First-principles data

V_Si near the interface of HfO2/SiO2 on Si0.5Ge0.5(001) strained to Si, 7.4 Å into the Si0.5Ge0.5 from interface 1, the upper (001) face of Si0.5Ge0.5 against SiO2, at a site bonded to 4 Si | r2SCAN (remark: one site in one model; one charge is only metastable; a nearby site is lower; a lower state of another sort isn't counted; not converged with the cell's size; the same calculation in HSE06 missed its lab check) | 0/-1 CTL relative to the Si0.5Ge0.5 VBM: -0.06 eV